Calculations on an O atom (bonded to H and C; donating an H bond to F) of intact adsorbed CF3COOH on fluorinated (-111) surface of monoclinic HfO2 with 18.3 F atoms per nm² (coverage 0.76 per nm²) with r2SCAN ΔSCF on r2SCAN+rVV10 geometries (remark: not checked against measurements; the surface is metastable, as it has a lower form; a bond of the surface opens) yield an O 1s core-level shift (CLS) from the O with H and C as bonded neighbors in an isolated CF3COOH molecule of -0.32 eV, a ΔE_IS(O 1s) relative to O bonded to H and C in gaseous CF3COOH of 1.16 eV and a final-state term of the O 1s core-level binding energy shift relative to the free CF3COOH molecule, O bonded to H and C of -1.48 eV.

Calculations on an O atom (bonded to C, and to 2 La of the surface) of intact adsorbed acetic acid on hydroxylated (0001) slab of hexagonal La2O3 (OH coverage: 10.0 nm⁻²) (coverage 0.83 per nm²) with PBEsol ΔSCF on r2SCAN+rVV10 geometries (remark: not checked against measurements; one of several forms of this termination; the surface is metastable, as it has a lower form; at best metastable, as a reacted form is lower; a bond of the surface opens; a little less sure, as it converged slowly) yield an O 1s core-level shift (CLS) from the line of O bound to C in gas-phase AcOH of -3.91 eV.

Calculations on an O atom (neighbours In at 2.07 Å (which has 5 O), In at 2.12 Å (6 O), In at 2.15 Å (6 O); 2.21 Å from the defect) at an O vacancy (charge +2; the missing O was bonded to 3 In; nearest metals In at 2.0 Å, In at 2.1 Å, In at 2.2 Å, In at 3.4 Å and In at 3.6 Å) in amorphous In2O3 with r2SCAN ΔSCF (remark: not checked against measurements; a learned potential made the glass; without the cell's charged background, about 0.2 eV higher per unit of positive charge) yield an oxygen 1s core-level binding energy minus its mean value in the film without defects of 0.32 eV.

With PBEsol ΔSCF on r2SCAN+rVV10 geometries, we obtain for an O atom (in OH; bonded to H, and to As of the surface; donating an H bond to O) of reacted H2O2 (split into OH (on As) and OH (on Ga)) on bare In0.5Ga0.5As(110) (coverage 0.69 per nm²) (remark: not checked against measurements; the alloy is an ordered stand-in; other products may be lower) an O 1s binding energy shift relative to the O atom bonded to H and O in gas-phase H2O2 of -5.36 eV.

With PBEsol ΔSCF on HSE06 geometries, we obtain for an O atom (bonded to 2 Hf at 2.14 to 2.30 Å and 2 Zr at 2.21 to 2.33 Å; 4.6 Å from the defect's centre; 2.3 Å into the orthorhombic Hf0.5Zr0.5O2 from the interface) at an O vacancy (charge 0; 1.9 Å into the amorphous SiO2 from the interface) in a stack of amorphous SiO2 with an orthorhombic Hf0.5Zr0.5O2(100) overlayer (remark: atoms' shifts narrowly missed their lab check; one small model of the interface; the alloy is an ordered stand-in) an O 1s BE shift with respect to the mean line of pristine o-Hf0.5Zr0.5O2 of 0.08 eV, an initial-state part of the O 1s shift relative to the mean line inside the orthorhombic Hf0.5Zr0.5O2 without the defect of 0.10 eV and a core-hole screening contribution to the O 1s BE shift, referenced to the average over interior sites of defect-free o-Hf0.5Zr0.5O2 of -0.02 eV.

With HSE06 ΔSCF on r2SCAN geometries, we obtain for an O atom (neighbours Ga at 1.88 Å (which has 5 O), Ga at 1.88 Å (4 O), In at 2.15 Å (6 O), Zn at 2.33 Å (5 O)) in amorphous In-Ga-Zn oxide (In:Ga:Zn = 2:3:1) (defect-free, quenched sample 6) (remark: not checked against measurements; a learned potential made the glass) an oxygen 1s core-level binding energy minus its mean value in the film without defects of 0.67 eV.

With HSE06 ΔSCF on r2SCAN geometries, we obtain for a random atom in amorphous Ga-Zn oxide (Ga:Zn = 1:5) (defect-free) (remark: not checked against measurements; a learned potential made the glass) a highest O 1s core-level shift among 56 sites, relative to the mean O 1s binding energy of the defect-free film of 0.98 eV, a site-to-site variation (1σ) in the O 1s core-level shift across 56 sites of 0.33 eV, a mean O 1s binding-energy shift of the 3 sites coordinated by 2 Ga and 1 Zn, referenced to the mean for O in the defect-free film of 0.45 eV, a mean O 1s binding-energy shift of the 6 sites coordinated by 1 Ga and 2 Zn, referenced to the mean for O in the defect-free film of -0.11 eV, a mean O 1s binding-energy shift of the 22 sites coordinated by 1 Ga and 3 Zn, referenced to the mean for O in the defect-free film of 0.23 eV and an O 1s ⟨ΔE_b⟩ over the 24 sites with bonds to 4 Zn (zero at the mean O binding energy of the film without defects) of -0.02 eV.

Calculations on an O atom (of a hydroxyl; neighbours Zn at 1.97 Å (which has 4 O), Zn at 2.13 Å (5 O), In at 2.41 Å (6 O); H at 0.972 Å; 0.97 Å from the defect) at interstitial H (charge -1; as a hydroxyl; nearest metals Zn at 2.5 Å, Zn at 2.5 Å, In at 2.7 Å, In at 2.9 Å and Zn at 3.0 Å) in amorphous indium-zinc oxide (1:2 In:Zn) with r2SCAN ΔSCF (remark: a learned potential made the glass; it may ionize in a larger cell; metals trap two of the electrons, and in HSE06 such forms are almost never as stable as charge +1; includes a lasting rearrangement of the glass; without the cell's charged background, about 0.2 eV higher per unit of positive charge) yield an oxygen 1s core-level binding energy minus its mean value in the film without defects of 2.02 eV.